Simulation summary

Formula & Case & Method & Remark & 0 K thermochemical threshold energy [eV] \\
\hline
the gas-phase dissociative electron attachment e⁻ + Se(CF3)Cl → SeCl + CF3⁻ & - & CCSD(T)//ωB97X-D3(BJ) & not checked against measurements & 0.76 \\
the gas-phase dissociative ionization e⁻ + PH2(SH) → PH(SH) + H⁺ + 2 e⁻ & - & CCSD(T)//ωB97X-D3(BJ) & not checked against measurements & 16.78 \\
gas-phase dissociative electron attachment e⁻ + nBuSH → nBu⁻ + SH & parent molecule: 1-butanethiol & PBE0-D3(BJ)//ωB97X-D3(BJ) & not checked against measurements & 3.25 \\
gas-phase dissociative electron attachment e⁻ + Zr(NH2)2(NMe2)2 → Zr(NH2)(NMe2)2⁻ + NH2 & - & B2GP-PLYP-D3(BJ)//ωB97X-D3(BJ) & not checked against measurements & 4.08 \\
the gas-phase dissociative electron attachment e⁻ + MeSO3H → CH2SO2OH + H⁻ & parent molecule: methanesulfonic acid & ωB97M-V//ωB97X-D3(BJ) & not checked against measurements & 3.69 \\
gas-phase ion-pair formation e⁻ + AlMe2(NHtBu) → AlMe2⁻ + NHtBu⁺ (rearranged) + e⁻ & - & B2GP-PLYP-D3(BJ)//ωB97X-D3(BJ) & not checked against measurements & 8.49 \\
EI fragmentation InH(NH₂)₂ + e⁻ → [NH₂]⁺ + InH(NH₂) + 2e⁻ (gas phase) & - & PBE0-D3(BJ)//ωB97X-D3(BJ) & not checked against measurements & 14.13 \\
TeOBr₂ + O⁺ + 2e⁻ channel in the electron ionization of gas-phase TeO₂Br₂ & - & PBE0-D3(BJ)//ωB97X-D3(BJ) & not checked against measurements & 15.78 \\
the gas-phase dissociative electron attachment e⁻ + AuMe(CNMe) → Au(CNMe)⁻ (as loosely held pieces) + CH3 & CNMe: methyl isocyanide & B2GP-PLYP-D3(BJ)//ωB97X-D3(BJ) & not checked against measurements & 1.78 \\
the gas-phase dissociative ionization e⁻ + Zn(iBu) → Zn + iBu⁺ (rearranged) + 2 e⁻ & - & PBE0-D3(BJ)//ωB97X-D3(BJ) & not checked against measurements & 7.00 \\
gas-phase dissociative electron attachment e⁻ + Se(vinyl) → Se + C2H3⁻ & - & PBE0-D3(BJ)//ωB97X-D3(BJ) & not checked against measurements & 2.75 \\
gas-phase dissociative ionization e⁻ + Te(vinyl)Cl → Te(vinyl)⁺ + Cl + 2 e⁻ & - & r²SCAN-D4//ωB97X-D3(BJ) & not checked against measurements & 10.78 \\
gas-phase ion-pair formation e⁻ + Ti(OEt)2 → Ti(OEt)⁺ + OEt⁻ + e⁻ & - & ωB97M-V//ωB97X-D3(BJ) & not checked against measurements & 9.28 \\
NH₂⁺ + Sc + 2e⁻ fragmentation channel of gas-phase Sc(NH₂) under electron ionization & - & PBE0-D3(BJ)//ωB97X-D3(BJ) & not checked against measurements & 14.73 \\
the gas-phase dissociative ionization e⁻ + 1,2,4,5-C6H2F4 → C6H2F3 (SMILES Fc1[c]cc(F)c(F)c1) + F⁺ + 2 e⁻ & parent molecule: 1,2,4,5-tetrafluorobenzene & B2GP-PLYP-D3(BJ)//ωB97X-D3(BJ) & this method's mean absolute error is over its lab check's limit & 22.68 \\
gas-phase dissociative ionization e⁻ + InBr3(NHMe2) → InBr2(NHMe2) + Br⁺ + 2 e⁻ & - & r²SCAN-D4//ωB97X-D3(BJ) & not checked against measurements & 15.29 \\
gas-phase dissociative electron attachment e⁻ + GeCp(OH) → GeCp + OH⁻ & - & ωB97M-V//ωB97X-D3(BJ) & not checked against measurements & 2.63 \\
gas-phase dissociative ionization e⁻ + Mo(CO)3(CNMe) → Mo(CO)3 + CNMe⁺ + 2 e⁻ & CNMe: methyl isocyanide & r²SCAN-D4//ωB97X-D3(BJ) & not checked against measurements & 12.96 \\
gas-phase dissociative electron attachment e⁻ + TaMe2 → TaMe⁻ + CH3 & - & CCSD(T)//ωB97X-D3(BJ) & not checked against measurements; spin-contaminated & 2.32 \\
gas-phase dissociative electron attachment e⁻ + PH2(OEt) → PH2 + OEt⁻ & - & PBE0-D3(BJ)//ωB97X-D3(BJ) & not checked against measurements & 1.70 \\
gas-phase dissociative electron attachment e⁻ + AlMePh → AlPh⁻ + CH3 & - & ωB97M-V//ωB97X-D3(BJ) & not checked against measurements & 1.63 \\
the gas-phase ion-pair formation e⁻ + SiOClBr → SiClBr⁺ + O⁻ + e⁻ & - & CCSD(T)//ωB97X-D3(BJ) & not checked against measurements & 13.50 \\
gas-phase CuCl⁺ production via e⁻ + CuCl(PH₃) → CuCl⁺ + PH₃ + 2e⁻ & - & PBE0-D3(BJ)//ωB97X-D3(BJ) & not checked against measurements & 11.72 \\
the gas-phase dissociative ionization e⁻ + TeO2 → TeO⁺ + O + 2 e⁻ & - & B2GP-PLYP-D3(BJ)//ωB97X-D3(BJ) & not checked against measurements & 12.92 \\
dissociative attachment process e + WSCl₃ → S⁻ + WCl₃ in the gas phase & - & CCSD(T)//ωB97X-D3(BJ) & not checked against measurements; some of this molecule's thresholds have a large triples correction & 2.92 \\
dissociative attachment process e + ZrCl₃I → Cl⁻ + ZrCl₂I in the gas phase & - & B2GP-PLYP-D3(BJ)//ωB97X-D3(BJ) & not checked against measurements & 1.43 \\
the gas-phase dissociative ionization e⁻ + RhCl(NH2) → RhCl⁺ + NH2 + 2 e⁻ & - & CCSD(T)//ωB97X-D3(BJ) & not checked against measurements; a ground state's spin is unsure & 11.51 \\
gas-phase DEA reaction e⁻ + PtI → Pt + I⁻ & - & PBE0-D3(BJ)//ωB97X-D3(BJ) & not checked against measurements; includes a large, rough spin-orbit shift; a ground state's spin is unsure & -0.38 \\
dissociative attachment process e + MgBr(OH) → Br⁻ + Mg(OH) in the gas phase & - & CCSD(T)//ωB97X-D3(BJ) & not checked against measurements & 0.92 \\
polar dissociation of an isolated CClBrI molecule to CBrI⁺ and Cl⁻ by electron impact & - & ωB97M-V//ωB97X-D3(BJ) & not checked against measurements & 7.96 \\
PO + F⁺ + 2e⁻ channel in the electron ionization of gas-phase POF & - & r²SCAN-D4//ωB97X-D3(BJ) & not checked against measurements & 23.10 \\
gas-phase dissociative electron attachment e⁻ + ZnMe(SH) → Zn(SH)⁻ + CH3 & - & ωB97M-V//ωB97X-D3(BJ) & not checked against measurements & 1.40 \\